[DFT (r2SCAN)] Ag3InGeO5 (P-1): average volume per atom = 13 A^3/atom
[r2SCAN+rVV10] Cu₃PdSbSe₅ (#11): computed electronic band gap = 0.2 eV
[DFT (r2SCAN)] CuMnFeO₃ (#11): mass per unit volume = 5.47 g/cm3, formation energy ΔEcp relative to the most competing phases = 111 meV atom⁻¹, energy of cohesion = 4.84 eV per atom
[DFT (r2SCAN)] SrNbWO₆ (#19): average volume per atom = 13 A^3/atom
[DFT (r2SCAN)] Hf₃TiN₅ (#12): mass per unit volume = 9.96 g/cm3, energy of cohesion = 7.05 eV per atom, N(EF) = 0.218 per eV per atom
[PBEsol+DMFT at 600 K, paramagnetic] LiMn₂N₃ (#166), double counting: following, bands: pbesol, kelvin: 600: computed paramagnetic-phase band gap from dynamical mean-field theory = 0.0 eV, effective mass enhancement from dynamical mean-field theory = 2.80, electronic specific heat coefficient γ per formula unit from dynamical mean-field theory = 49.1 mJ/(mol K²), max. long-lived local moment mz (DMFT, PM phase) = 1.30 μ_B, largest DMFT instantaneous local moment m_inst along the spin quantisation axis = 2.33 μ_B
[DFT (r2SCAN)] KTiCd₅ (#156): maximum atomic magnetic moment μ_max = 0.66 μ_B, spontaneous magnetization = 0.01 T, absolute spin polarisation at the Fermi level = 1 %
[DFT (r2SCAN)] MgIn₂GeN₄ (#121): mass per unit volume = 5.84 g/cm3, formation energy ΔEcp relative to the most competing phases = 40 meV atom⁻¹, energy of cohesion = 4.07 eV per atom
[DFT (r2SCAN)] Cd₃Cr₉TeS₁₅ (#6): G-modulus = 32 GPa, Young's modulus E = 86 GPa
[r2SCAN+rVV10] Pd₂S (#141): total magnetic moment per atom = 0.0 Bohr magnetons per atom
[r2SCAN+rVV10] Ti₂VTeSe₄ (#143) (remark: the magnetic order is undecided): total magnetic moment per atom = 0.1 Bohr magnetons per atom
[DFT (r2SCAN)] Ga₂C (#5): E_form = 0.1 eV per atom
[DFT (r2SCAN)] MgCoC (P3): mass per unit volume = 3.85 g/cm3, formation energy ΔEcp relative to the most competing phases = 67 meV atom⁻¹, energy of cohesion = 4.62 eV per atom, N(EF) = 0.47 per eV per atom
[r2SCAN+U] Cu₂FeAlO₅ (#33): total magnetic moment per atom = 0.3 Bohr magnetons per atom
[hybrid DFT (HSE06)] NaBaTaReO₆ (#216): computed electronic band gap = 0.9 eV
[DFT (PBEsol)] NbCr₂C₂ (#164): E_form = -0.3 eV per atom